Calculated properties

[ωB97X-D3(BJ)] gaseous MgCl(NEtMe)⁺, doublet, cation of: chloro(ethylmethylamido)magnesium: Mg–Cl interatomic distance = 2.135 Å, Mg–N interatomic distance = 2.047 Å, angle between the Mg–Cl and Mg–N bonds = 173 deg